DFT results

According to HSE06, an O vacancy with added NH near the interface of nitrided SiO2 on the polar faces of 4H-SiC (0.9 Å past interface 1 into nitrided amorphous SiO₂ on the 4H-SiC(0001) Si face) (remark: one site in one model; one charge is only metastable; the passivant doesn't stay bonded at the defect; includes a wider rearrangement of the stack; this method missed its lab check) has a Fermi level above the 4H-SiC VBM at which charge states 0 and -1 have equal formation energy of 3.73 eV and a Fermi level above the 4H-SiC VBM at which charge states 0 and -2 have equal formation energy of 3.14 eV.